Ag2SbTe2Se [Cmc21], (110) surface, 12.4 Å film | TM (remark: doubtful: it includes the strain energy of another functional's geometry) | surface energy γ 0.2 J/m²
Co-Cu compound Co3Cu2 [R-3m, rhombohedral], (10-11) surface, 4.3 Å thick film | MEAM (force field) | surface energy γ 1.8 J/m²
Pd3Se4 [R-3m], S substituting for Se (site 1 of 2), 1 in 16 | TM | N(E) within ~0.4 eV of E_F 0.392 states/eV per atom
Pb3SeTe2(1 0 0) [Pmmn, orthorhombic], 4.5 Å thick film | HSE03 | IP 4.8 eV
CuGa2PSeS [C2221, orthorhombic] | DFT-PBEsol | volume 20 Å^3/atom
Ba-Mg compound BaMg2 [P63/mmc, hexagonal] | DFT-PBEsol | N(E) within ~0.4 eV of E_F 0.843 states/eV per atom
AuAg2GeSe4 [I-4, tetragonal], neutral Ag on the Ge site, calculated in a cell of 32 atoms | DFT (r2SCAN) (remark: doubtful: the average over energy may be far from the value at the Fermi level itself, and can even change the other way) | N(E) within ~0.4 eV of E_F 0.537 states/eV per atom
Co2Si (cobalt silicide) [Pnma, orthorhombic], Co-site Pt (site 1 of 2), 1-in-16 replacement | DFT (r2SCAN) | N(E) within ~0.4 eV of E_F 0.594 states/eV per atom | spin polarisation of the electronic states near the Fermi level -32.83 % | net μ_spin per cell 11.78 μB | maximum local spin moment 1.182 μB